Simulation summary

| compound | symmetry | system | method | remark | result |
|---|---|---|---|---|---|
| CdAg<sub>5</sub>Mg<sub>4</sub> | #123 | (110) facet, film 7.1 angstroms in thickness | PBE | - | mean density of states in a window of roughly ±0.2 eV centred on E<sub>F</sub> 0.365 states/eV per atom |
| MnFeCo | Fmm2 | (100) surface, 5.5 Å film | PBEsol | doubtful | mean density of states in a window of roughly ±0.2 eV centred on E<sub>F</sub> 1.384 states/eV per atom; spin polarization around the Fermi energy -16.04 %; largest atomic spin magnetic moment 3.711 Bohr magnetons |
| Al<sub>3</sub>Zn<sub>2</sub> | #71 | (010) facet, film 21.3 angstroms in thickness | PBE+D3 | - | mean density of states in a window of roughly ±0.2 eV centred on E<sub>F</sub> 0.353 states/eV per atom |
| L21 Co<sub>2</sub>MnSi | - | - | LDA | doubtful | mean density of states in a window of roughly ±0.2 eV centred on E<sub>F</sub> 0.344 states/eV per atom; mean Fermi velocity ⟨v<sub>F</sub>⟩ 4.655 10⁵ m/s; spin polarization around the Fermi energy 66.52 % |
| W | - | - | PBE | - | mean density of states in a window of roughly ±0.2 eV centred on E<sub>F</sub> 0.448 states/eV per atom; mean Fermi velocity ⟨v<sub>F</sub>⟩ 8.022 10⁵ m/s |
| NiCoTiSi<sub>2</sub> | #119 | (100) facet, film 3.6 angstroms in thickness | PBEsol | - | mean density of states in a window of roughly ±0.2 eV centred on E<sub>F</sub> 0.800 states/eV per atom |
| rock-salt YO | - | (001) facet, film 9.6 angstroms in thickness | PBE | - | mean density of states in a window of roughly ±0.2 eV centred on E<sub>F</sub> 0.454 states/eV per atom |
| TaSeTe | #160 | - | PBE+D3(BJ) | - | mean density of states in a window of roughly ±0.2 eV centred on E<sub>F</sub> 0.814 states/eV per atom; mean Fermi velocity ⟨v<sub>F</sub>⟩ 2.747 10⁵ m/s |
| CuAl2-type NiTa<sub>2</sub> | #140 | - | PBE | - | mean density of states in a window of roughly ±0.2 eV centred on E<sub>F</sub> 0.992 states/eV per atom |
| MoNb<sub>3</sub>S<sub>8</sub> | #160 | 2D sheet, thickness of 2 layers | PBE+D3(BJ) | - | mean density of states in a window of roughly ±0.2 eV centred on E<sub>F</sub> 0.653 states/eV per atom |
| double hexagonal close-packed La | - | (0001) facet, film 6.1 angstroms in thickness | AM05 | - | mean density of states in a window of roughly ±0.2 eV centred on E<sub>F</sub> 1.443 states/eV per atom |
| CaZrCo4Si4 | C2/m | (010) surface, 5.7 Å film | r²SCAN | - | mean density of states in a window of roughly ±0.2 eV centred on E<sub>F</sub> 0.683 states/eV per atom |